First-principles data

At the PET-OMat-S (machine-learned potential) level, ordered Nb₀.₇₅Ta₀.₂₅W₁.₅Mo₀.₅ (No. 71) shows a transverse speed of sound in a polycrystal of 2.510 km/s and an elastic Debye temperature of 328.0 K. According to PET-OMat-S (machine-learned potential), Ti₆VCrMn₈ (No. 139) has a transverse speed of sound in a polycrystal of 3.207 km/s and an elastic Debye temperature of 456.3 K. According to MACE-MPA-0 (machine-learned potential), Ti₈AgAuGa₆ (No. 139) has a transverse speed of sound in a polycrystal of 2.967 km/s and an elastic Debye temperature of 390.4 K. According to PET-OMat-S (machine-learned potential), Nb₂Co₅Ir (No. 139) has a transverse speed of sound in a polycrystal of 3.379 km/s and an elastic Debye temperature of 479.1 K.